- clean GaP(110), reaction PH3(g) → PH2* + H* (dissociative adsorption; PH2 goes to the Ga atom and H to the P atom) at two bonded surface atoms (bare Ga and bare P), 1.25 nm² cell: r2SCAN+rVV10 (remark: its k-points omit Γ, so the gap may be too wide) E$_{HOMO}$ (slab, vs. vacuum, before reaction) -5.79 eV, energy of the slab's lowest unoccupied state relative to the vacuum level before reaction -3.92 eV